crystal & system & method & result \\
\hline
gaseous Ni(NH2) & name: amidonickel & ωB97X-D3(BJ) & distance between the nickel and nitrogen atoms 1.764 angstrom \\
gaseous Ni(Me-amd)2 & Me-amd: N,N'-dimethylacetamidinato & PBE0-D3(BJ) & distance from the central Ni to the ligand N atom 1.902 angstrom; intrinsic atomic orbital (IAO) charge of the central Ni atom 0.88 e; q(Ni) of the central atom from Bader analysis 0.95 e \\
gaseous Ni(NH2)⁺ & triplet, cation of: amidonickel & ωB97X-D3(BJ) & distance between the nickel and nitrogen atoms 1.785 angstrom \\